Simulation summary

* β-Si3N4, Ag replacing Si, charge -1, spin 1, about Cs symmetry, nucleus: Si with 4 N at 1.64 to 1.75 Å, 3.0 Å from the atom with the most spin, mean of 2 alike: PBEsol on HSE06 geometries (remark: the isotropic part lacks core polarization) isotropic ²⁹Si hyperfine parameter A_iso 2.96 MHz, anisotropic ²⁹Si hyperfine constant b (A∥ = a + 2b) -0.26 MHz
* BN [F-43m, #216], PKA on the N sublattice, primary knock-on atom with 4 bonds to B, initial velocity along [0.75 0.4 1], 54° from head-on with a bonded neighbor, aimed 0.9 Å wide of the N atom 2.4 Å ahead, 184-atom system at 0 K: r2SCAN molecular dynamics maximum kinetic energy of any atom other than the PKA at a recoil energy of 11.9 eV 0.8 eV, maximum kinetic energy of any atom other than the PKA at a recoil energy of 17.2 eV 1.4 eV, maximum kinetic energy of any atom other than the PKA at a recoil energy of 20.6 eV 1.7 eV, maximum kinetic energy of any atom other than the PKA at a recoil energy of 24.8 eV 1.9 eV, maximum kinetic energy of any atom other than the PKA at a recoil energy of 29.7 eV 3.0 eV, maximum kinetic energy of any atom other than the PKA at a recoil energy of 32.6 eV 4.0 eV
* elementary step NH* → H* + N* on NH/Ir(211) (9.1 NH nm⁻² preadsorbed), cell cross-section 1.09 nm^2: optB88-vdW//rev-vdW-DF2 (remark: not checked against measurements; the layer rearranges into a higher form than its reference, and a lower one may exist) reaction energy relative to isolated adsorbed species, without coadsorbate interactions 0.40 eV
* homogeneous gas-phase protolytic reaction between MoHCl3 and H2 producing MoH2Cl2 and HCl: transition-state theory with Eckart tunneling on ωB97M-V//ωB97X-D3(BJ) (remark: this method missed its lab check on rates) log10 of the fraction of collisions leading to reaction at 100 °C (high-pressure limit) -21.2, log10 of the fraction of collisions leading to reaction at 200 °C (high-pressure limit) -17.3, log10 of the fraction of collisions leading to reaction at 300 °C (high-pressure limit) -14.8, log10 of the fraction of collisions leading to reaction at 400 °C (high-pressure limit) -13.0
* adsorbate-free Ru(0001), band of the bend of CH bonded to two C and Ru (the 6th highest in wavenumber of 6 such; 2 modes per cell) at the reacting site before the step C5H5* + H* → CpH (earlier: CpH dissociates at a bond to H), supercell cross-section 1.0 nm²: r2SCAN+rVV10 (remark: not checked against measurements) surface-normal component of the infrared intensity per cell 14 km/mol
* bare Ag(111) substrate, ordered monolayer of the sulfonic acid C12H26O3S (R-SO3H → RSO3* + ½ H2, R = dodecyl), areal density 3.47 nm⁻², 1-molecule supercell: r2SCAN+rVV10 on rev-vdW-DF2 geometries (remark: this kind of calculation missed its lab check; such changes were mostly too negative) work function change upon coating 0.81 eV
* wurtzite ZnO, In replacing Zn paired with a vacant Zn site, total spin moment of 1 μB in the 0 charge state and 0 μB in the -1 charge state: HISS (remark: such values missed their lab check) vertical emission energy for recombination of a conduction band electron with the defect in charge state 0 1.05 eV, E_abs for electron photoemission to the conduction band from q = -1 (vertical) 3.04 eV, vertical emission energy for radiative capture of a hole by the defect in charge state -1 0.42 eV, vertical photoionization energy for hole emission from charge state 0 2.42 eV
* O vacancy with 2 La substituting for 2 neighboring Hf near the a-HfO2/a-SiO2 interface, within non-crystalline HfO2, 1.2 Å from interface no. 1: DFT-HSE06 (remark: one site in one model; a nearby site is lower; a lower state of another sort isn't counted; a lower structure may be missing; a hybrid's energy for a metal is a doubtful reference; not checked against measurements) passivation reaction energy (negative if exothermic) exchanging atoms with double hcp La and hcp Hf (Fermi level at mid-gap of amorphous HfO2) -1.20 eV